## RbNa2MnBr6 (space group P1)
r²SCAN+U+rVV10 results
CBM effective mass: 1.30 mₑ

## Rb2SnCl4F2 (space group C2/m)
r²SCAN+rVV10 results
CBM effective mass: 0.90 mₑ

## Cr8O21 (space group P-1)
r²SCAN+U results
CBM effective mass: 22.00 mₑ

## Rb2CeNpS4 (space group P2/m)
r²SCAN+rVV10 results
CBM effective mass: 0.76 mₑ

## CsAsH2 (space group Pmmn)
r²SCAN+rVV10 results
CBM effective mass: 0.63 mₑ

## CaMn5Br12 (space group C2/m)
r²SCAN+U+rVV10 results
CBM effective mass: 1.70 mₑ

## Fe2(OH)3Cl (space group C2/m)
r²SCAN+U results
CBM effective mass: 0.46 mₑ

## C5H12ClN (space group P2_1/c)
r²SCAN+rVV10 results
CBM effective mass: 7.00 mₑ

## SrCuAlSe3 (space group P2_1/m)
r²SCAN results
CBM effective mass: 0.65 mₑ

## C20H18CoN6O10 (space group P-1)
r²SCAN+rVV10 results
CBM effective mass: 9.70 mₑ

## C10H12AgAsF6N4 (space group C2/c)
r²SCAN+rVV10 results
CBM effective mass: 3.80 mₑ

## Rb2CdGeTe4 (space group I-42m)
r²SCAN+rVV10 results
CBM effective mass: 0.36 mₑ

## MFM-300(V(IV)) (C16H6O10V2)
r²SCAN+rVV10 results
CBM effective mass: 1.30 mₑ

## MgCdNp2O8 (space group Cmmm)
r²SCAN results
CBM effective mass: 3.90 mₑ

## Cs2CdCrS4 (space group Fddd)
r²SCAN+rVV10 results
CBM effective mass: 3.20 mₑ

## BiSnO2F (space group P2_1/m)
r²SCAN results
CBM effective mass: 0.68 mₑ

## double perovskite Sr2HoRuO6
r²SCAN results
CBM effective mass: 0.99 mₑ

## Ca3GaSb3 (space group Cmce)
r²SCAN+rVV10 results
CBM effective mass: 0.41 mₑ

## Li6B4O9 (space group P2_1/c)
r²SCAN results
CBM effective mass: 0.66 mₑ

## Tl2V5O13 (space group I4mm)
r²SCAN+U results
CBM effective mass: 3.40 mₑ

## SrSnSe2 (space group Pmc2_1)
r²SCAN+rVV10 results
CBM effective mass: 0.22 mₑ

## KLuTe2 (space group R-3m)
r²SCAN+rVV10 results
CBM effective mass: 0.46 mₑ

## AgBSe2 (space group P2_1)
r²SCAN results
CBM effective mass: 0.74 mₑ

## Li3PdSc3O8 (space group R-3m)
r²SCAN results
CBM effective mass: 0.98 mₑ